MgIn2Se4 (magnesium indium selenide) (No. 227), neutral Se_i, 28 atoms per supercell, pure elements as reference | rev-vdW-DF2 (remark: doubtful: it includes the strain energy of another functional's geometry) | formation energy: 1.56 eV
Sc2Pd2Ag (No. 127), neutral v_Sc, 30 atoms per supercell, pure elements as reference | BEEF-vdW (remark: doubtful: it includes the strain energy of another functional's geometry) | formation energy: 1.83 eV